Task: estimate the HSE06 hybrid DFT result for a Hf atom (bonded to 6 O at 2.04 to 2.30 Å and 1 H at 2.07 Å; bonded to the added H; 1.4 Å into the monoclinic HfO2 from the interface) at an O vacancy with added 2 H (charge +2; 0.9 Å into the monoclinic HfO2 from the interface) in a stack of interface model of monoclinic HfO₂(001) on a-SiO₂ (remark: one small model of the interface).
Answer: intrinsic-atomic-orbital (IAO) charge of Hf (ground state) 1.59 e